DFT results

bare TiN(100) versus amorphous Si3N4 with 4.3 NH2 and 4.3 NH per nm², initial uptake of TiI4 with no inhibitor, precursor at 10 Pa | transition-state theory on r2SCAN+rVV10 (no better than guessing on published processes) (remark: this method missed its lab check on sticking probabilities; first steps on ideal surfaces, not a film's selectivity; one patch of a glass that a learned potential made; the slab has a lower form; this approach missed its lab check on selectivity; uptake on TiN(100) may be too high) | log10 of the uptake rate on TiN(100) over that on Si3N4 (250 °C) 0.2 | log10 of the uptake rate on TiN(100) over that on Si3N4 (400 °C) 1.2 | log10 of the uptake rate on TiN(100) over that on Si3N4 (550 °C) 2.1